{"compound": "free-standing (111)-cut slab of CaF₂-type CeO2 (Fm-3m) containing 6 cation planes", "system": "1×2 cell, bare, doped with 1 Hf for Ce per 102 Å² cell, dopants in the outermost cation layer", "method": "PBEsol on r2SCAN+rVV10 geometries", "remark": "the same calculation in r2SCAN+rVV10 missed its lab check", "segregation energy from the film's middle (negative if favorable) [eV per Hf]": 0.174}